First-principles data

Crystal; Space group; Case; Functional; Result; lab value
AgCuInGaTe4; I-4; -; r2SCAN's bands fitted to HSE06's (with spin-orbit coupling); band gap used in the calculation (HSE06 with spin-orbit coupling) 1.07 eV; -
chalcopyrite MgSiN2; I-42d; temperature: 300, grain: 20; Boltzmann equation in r2SCAN+rVV10; "average lattice thermal conductivity at 300 K from the Boltzmann transport equation with r2SCAN 64.63 W/m-K; worst-direction phonon thermal conductivity k_ph at 300 K (Boltzmann transport, r2SCAN) 59.51 W/m-K; κ_L,max/κ_L,min at 300 K (r2SCAN, BTE) 1.13; mean relative phonon linewidth at 300 K (BTE, r2SCAN) 0.36 %; wave-like tunneling fraction of the lattice thermal conductivity at 300 K from the Boltzmann transport equation with r2SCAN 0.53 %; orientationally averaged lattice contribution to the thermal conductivity for a crystallite size of 20 nm at 300 K (vdW-corrected r2SCAN) 14.0 W/m-K"; MgSiN2 (Pna21): thermal conductivity = 21.9 W/(m K) (ceramic)
Cu5AgAl6Si11P20Se4; P1; -; DFT-HSE06; volume 19 Å^3/atom; -
Ti3ZnN; Pm-3m; -; DFT-PBEsol; "shear modulus G 102 GPa; Young's modulus 256 GPa"; -
LiAgAl2Te4; I-4; -; r2SCAN+rVV10; "density 4.72 g/cc; energy above the convex hull of competing phases -1 meV atom⁻¹; crystal binding energy relative to isolated atoms 3.40 eV/atom"; -
ordered Hf0.5Ti0.5O2; P212121; -; DFT-HSE06; "theoretical direct band gap 4.19 eV; theoretical band gap in the presence of spin-orbit coupling 4.19 eV"; Hf0.5Ti0.5O2 (orthorhombic, Pbcn): optical gap = 3.42 eV (film, as deposited, indirect allowed transition, XPS Hf:Ti 0.48:0.52, optical absorption)
NiMn(BO3)2; R-3; temperature: 300; r2SCAN+U; "four-phonon contribution to the total scattering rate of heat-carrying phonons at 300 K (BTE, r2SCAN+U) 3.6 %; r2SCAN+U BTE phonon MFP at 50% thermal conductivity accumulation at 300 K 62.0 nm"; -
ordered K2PdTe0.5SeS0.5; Pmm2; -; vdW-DF3-opt2; magnetization M 0.0 μB/atom; -
InAl2BiSb2; P-4m2; -; r2SCAN+rVV10; volume 32 Å^3/atom; -
CaMg2Sb2; P-3m1; -; DFT-r2SCAN; magnetization M 0.0 μB/atom; -
Nb5O8F7; C2/m; -; r2SCAN+rVV10, from the Fermi surface; average plasma frequency 2.80 eV; -
LaNiAl2; Cmmm; -; DFT-PBEsol; bulk modulus B 86 GPa; -
Ru2HfSi; Fm-3m; temperature: 600, bands: hse06, carriers: holes, doping: 19; perturbation theory (r2SCAN); electronic dielectric constant supplied to AMSET 26.5; -
Fe2Co; P-3m1; -; DFT-r2SCAN; formation energy -0.2 eV/atom; -
Be2GaVO6; P-1; -; G0W0@r2SCAN (with r2SCAN's spin-orbit coupling added); "smallest direct bandgap in single-shot GW (G₀W₀) with spin–orbit effects 3.51 eV; theoretical difference between the direct and fundamental band gaps (G0W0+SOC) 0.11 eV"; -
ordered Mg0.25Zn0.75Se(001) surface; I-42m; -; DFT-r2SCAN; specific surface energy 0.6 J/m^2; -
YCuO3; Pnma; -; r2SCAN+U with independent particles and r2SCAN+U's gap, at long wavelengths; "IPA birefringence Δn(0) in the static limit 0.225; n(0) (IPA) 3.34"; -
Be6Si5O12; I-43m; -; DFT-r2SCAN; volume 10 Å^3/atom; -
TiO2(110) surface; Pbcn; -; DFT-r2SCAN; specific surface energy 0.9 J/m^2; TiO2 (rutile, P42/mnm): mean surface energy = 2.2 J/m² (surface enthalpy)
NbAl5; P6322; -; DFT-r2SCAN; bulk modulus B 118 GPa; -
Nd3Ni2TaO9; P21/c; -; r2SCAN+U; energy above the convex hull of competing phases 7 meV atom⁻¹; -
CaAl3SiCON3; R3m; -; DFT-r2SCAN; volume 11 Å^3/atom; -
SnSi4; R-3m; -; DFT-r2SCAN; bulk modulus B 80 GPa; -
ZnSc12N13; I4/m; -; DFT-r2SCAN; bulk modulus B 209 GPa; -